DFT results

Formula, Symmetry, System, Theory, Remark, Result, experiment
TiNbAl6, C2/m, "Ga substituting for Al (next to 8 Al, 1 Nb and 3 Ti), 1 in 18", r2SCAN+D3(BJ), -, density of states within about 0.4 eV of the Fermi level 0.296 states/eV per atom, -
Zr₂CN, "P4/mmm, #123", "neutral vacancy on the N sublattice (V_N), simulation box of 32 atoms", r2SCAN+SOC, -, density of states within about 0.4 eV of the Fermi level 0.239 states/eV per atom, -
Ta3Hf2C5, I4/mmm, "O substituting for C (next to 6 Ta), 20% O", WC, -, density of states within about 0.4 eV of the Fermi level 0.412 states/eV per atom, -
Hf₂CoNi₂PtSi₄, "Cm, #8", -, DFT (PBEsol), -, density of states within about 0.4 eV of the Fermi level 0.579 states/eV per atom; spin polarisation near the Fermi level -2.19 %; largest spin moment on one atom 0.227 μB; energy of mixing from Hf2CoNi3Si4 and Hf2CoPt3Si4 in the Cm structure -0.849 meV/atom, -
Li₄Ag₈Zn₃Ga, "Pm3̄m, #221", -, DFT (PBEsol), "doubtful: the k-mesh, or the interpolation on it, may be too coarse", density of states within about 0.4 eV of the Fermi level 0.298 states/eV per atom; energy of mixing from LiAg2Ga and LiAg2Zn in the Fm-3m structure -0.633 meV/atom, -
Si₆C₅Ge, "P1, #1", -, r2SCAN meta-GGA, -, density of states within about 0.4 eV of the Fermi level 0.074 states/eV per atom, -
MgSnBi2, R3m, "neutral Cu interstitial, 28-atom cell", PBE+D3(BJ), -, density of states within about 0.4 eV of the Fermi level 0.223 states/eV per atom, -
LiPd₂Sb, "Fm3̄m, #225", "neutral vacancy on the Li sublattice (V_Li), simulation box of 32 atoms", DFT (PBEsol), -, density of states within about 0.4 eV of the Fermi level 0.456 states/eV per atom, -
Si2GeSn, P3m1, "In substituting for Si (next to 1 Ge and 3 Sn), 25% In", MS2, -, density of states within about 0.4 eV of the Fermi level 0.142 states/eV per atom, -
Y₃Ti₃Al₂C₂, "P4mm, #99", "neutral Ti self-interstitial (Tiᵢ), simulation box of 30 atoms", vdW-DF, -, density of states within about 0.4 eV of the Fermi level 0.782 states/eV per atom, -
face-centered cubic elemental silver, -, -, DFT (PBE), -, density of states within about 0.4 eV of the Fermi level 0.269 states/eV per atom; shear modulus (Hill average) 27.60 GPa; Young's modulus (Hill average) 75.04 GPa; elastic constant C11 105.3 GPa; elastic constant C12 80.87 GPa; elastic constant C44 47.17 GPa, "shear modulus = 28 GPa (single crystal), Young's modulus = 75.8 GPa (fcc, average), C11 = 124 GPa (fcc, 298 K), C12 = 92 GPa (fcc), C44 = 44 GPa (fcc, single crystal)"
Na₄Cu₂Ti₂S₇Cl, "Pmm2, #25", middle one of the dopant pairs, DFT (PBEsol), -, density of states within about 0.4 eV of the Fermi level 0.452 states/eV per atom, -